Computed values

1. amorphous mixed oxide of indium, gallium and zinc in the atomic proportions 1:3:2, Ga atom (bonded to 4 O; 3.49 Å from the defect) at interstitial H (charge -1; as H on metal; nearest metals Zn at 1.7 Å, In at 1.8 Å, Ga at 2.8 Å, In at 3.2 Å and Zn at 3.2 Å): r²SCAN (remark: not checked against measurements; a learned potential made the glass; the structure isn't a minimum in HSE06; usually not the lowest form at this charge; without the cell's charged background, about 0.2 eV higher per unit of positive charge; with the core hole its sign may differ) initial-state contribution to the Ga 1s binding energy shift from the average over Ga atoms in the defect-free film -0.22 eV, initial-state Ga 1s core-level shift (CLS) from the same atom's binding energy in the pristine structure -0.11 eV
2. am-Ga2O3, Ga atom (bonded to 5 O; 3.72 Å from the defect) at interstitial H (charge -1; as a hydroxyl; nearest metals Ga at 2.4 Å, Ga at 2.6 Å, Ga at 2.7 Å, Ga at 2.8 Å and Ga at 2.9 Å): r²SCAN (remark: not checked against measurements; a learned potential made the glass; metals trap two of the electrons, and in HSE06 such forms are almost never as stable as charge +1; includes a lasting rearrangement of the glass; without the cell's charged background, about 0.2 eV higher per unit of positive charge; with the core hole its sign may differ) initial-state contribution to the Ga 1s binding energy shift from the average over Ga atoms in the defect-free film -0.23 eV, initial-state Ga 1s core-level shift (CLS) from the same atom's binding energy in the pristine structure -0.03 eV
3. amorphous mixed oxide of indium, gallium and zinc in the atomic proportions 2:1:1, Ga atom (bonded to 5 O; 3.19 Å from the defect) at interstitial H (charge -1; as H on metal; nearest metals In at 1.9 Å, In at 2.0 Å, Ga at 3.2 Å, Ga at 3.3 Å and In at 3.3 Å): r²SCAN (remark: not checked against measurements; a learned potential made the glass; usually not the lowest form at this charge; without the cell's charged background, about 0.2 eV higher per unit of positive charge; with the core hole its sign may differ) initial-state contribution to the Ga 1s binding energy shift from the average over Ga atoms in the defect-free film 0.00 eV, initial-state Ga 1s core-level shift (CLS) from the same atom's binding energy in the pristine structure 0.00 eV
4. low-density amorphous InGaZnO4 (4.75 g/cm³), Ga atom (bonded to 4 O; 3.67 Å from the defect) (the lower in shift of 2 such) at an O vacancy holding one H (charge +1; as H on metal; the missing O was bonded to 2 In, 1 Ga and 1 Zn; nearest metals Ga at 2.0 Å, In at 2.0 Å, In at 2.5 Å, Zn at 2.8 Å and Zn at 3.5 Å): r²SCAN (remark: not checked against measurements; a learned potential made the glass; without the cell's charged background, about 0.2 eV higher per unit of positive charge; with the core hole its sign may differ) initial-state contribution to the Ga 1s binding energy shift from the average over Ga atoms in the defect-free film -0.12 eV, initial-state Ga 1s core-level shift (CLS) from the same atom's binding energy in the pristine structure 0.26 eV